Computed values

bare Cu(111) surface, surface Cu atom (bonded to 9 Cu, and to F of the adsorbate; 0.1 Å above the adsorbate-free surface's top heavy atom; one of 2 alike) beside intact adsorbed HfF4, coverage 1.14 per nm² / PBEsol ΔSCF on r2SCAN+rVV10 geometries (remark: its lab check passed, but had no case like this) / Cu 2p3/2 XPS peak position on a Fermi-referenced binding-energy scale calibrated with one measured line: 932.39 eV / Cu 2p3/2 chemical shift referenced to the substrate's own Cu 2p3/2 line: -0.42 eV